CaCo₃(P₂O₇)₂ in P2₁/c by r²SCAN+U → average volume per atom 11 A^3/atom
SrRh4P12 in Im-3 by GGA-PBE → average volume per atom 16 A^3/atom
Li₂CuGeO₄ in P4/nmm by r²SCAN → formation energy -1.7 eV/atom
Ba₂Fe(CN)₆ in P3̄, compare: mixture by GGA-PBE → Eg (PBE) 3.80 eV